Calculated properties

compound & symmetry & case & functional & remark & result \\
\hline
monoclinic gallia & - & Ca$_\text{Ga}$–C$_\text{O}$ center, defect charge 0, electron spin 1/2, O site with 3 O–Ga bonds averaging 1.91 Å and Ga site with 6 Ga–O bonds averaging 2.00 Å, symmetry approx. C1 & DD-PBE0 on HSE06 geometries & - & net spin on all the C atoms 0.72 electrons; net spin on all the Ca atoms 0.04 electrons; net spin on all the Ga atoms 0.03 electrons; net spin on all the O atoms 0.21 electrons \\
carbon (C) & No. 227 & Pt$_\text{C}$, charge +1, spin 1/2, about C3v symmetry, nucleus: C with 4 C at 1.50 to 1.56 Å and 1 Pt at 2.52 Å, 1.5 Å from the atom with the most spin, mean of 3 alike & r²SCAN on HSE06 geometries & - & net spin on the atom (in its Voronoi cell) -0.002 electrons \\
elemental silicon (Si) & - & C$_\text{i}$–Te$_\text{Si}$ center, spin-polarized, total moment 1 μB at charge state +1 and 0 μB at charge state 0 & r²SCAN + one-dimensional multiphonon theory with HSE06 coupling & from an extrapolated curve; other routes probably dominate; such values missed their lab check badly, and real capture can be far faster & direct multiphonon capture cross-section at 300 K (hole capture at charge 0) 3.2e-17 cm² \\
initially bare TiN(100), then modified (N replaced by 3 F: 1.4 per nm²) & - & recoil ejection of TiF from the surface, kick along the outward normal to the group TiF as a whole, which has 4 Ti-N and 1 Ti-F bonds to the surface and whose Ti lies 1.79 Å below the highest atom, 0.71 nm² cell at 0 K, one trajectory after a recoil of 8.397 eV & r²SCAN molecular dynamics & - & gain in potential energy (at 10.41 fs) 0.67 eV; gain in potential energy (at 22.28 fs) 1.99 eV; gain in potential energy (at 35.51 fs) 3.66 eV; gain in potential energy (at 50.51 fs) 4.91 eV; gain in potential energy (at 70.16 fs) 5.68 eV; gain in potential energy (at 92.61 fs) 6.29 eV \\